{"formula": "Ga4AlSb3As2", "sg": "Imm2", "xc": "SevenNet-0 (machine-learned potential)", "atomic volume [Å³ per atom]": 27.4}
{"formula": "AuBaIn3", "sg": "I4mm", "case": "-1% (110) biaxial strain", "xc": "PET-MAD-S 1.6 (machine-learned potential)", "atomic volume [Å³ per atom]": 27.6}
{"formula": "Au3Ca2Ga", "sg": "Cm", "xc": "BEEF-vdW", "atomic volume [Å³ per atom]": 23.3}
{"formula": "InIrRhTi", "sg": "F-43m", "xc": "DFT (LDA)", "atomic volume [Å³ per atom]": 15.1}
{"formula": "CuMoTi", "sg": "P4/nmm", "xc": "DFT (PBEsol)", "atomic volume [Å³ per atom]": 14.2}
{"formula": "CoNi2Pt", "sg": "P4/mmm", "xc": "SOGGA", "atomic volume [Å³ per atom]": 11.6}
{"formula": "Y3Zn", "sg": "P4/mmm", "xc": "MS2", "atomic volume [Å³ per atom]": 27.7}
{"formula": "alpha-elemental nitrogen", "sg": "Pa-3", "case": "external pressure of 1 GPa", "xc": "vdW-DF-cx", "atomic volume [Å³ per atom]": 18.4}
{"formula": "N2W3", "sg": "R-3c", "xc": "MACE-MPA-0 (machine-learned potential)", "remark": "doubtful: it relaxed to a cell whose proportions differ from the given one's by over 8%", "atomic volume [Å³ per atom]": 11.3}
{"formula": "Li4Sb2Sr", "sg": "R-3m", "xc": "DFT (PBEsol)", "atomic volume [Å³ per atom]": 22.5}
{"formula": "Ge2P2Te5", "sg": "P-3m1", "xc": "rVV10", "atomic volume [Å³ per atom]": 27.7}
{"formula": "Mn2SiW", "sg": "Fm-3m", "xc": "DFT (PBEsol)", "atomic volume [Å³ per atom]": 11.8}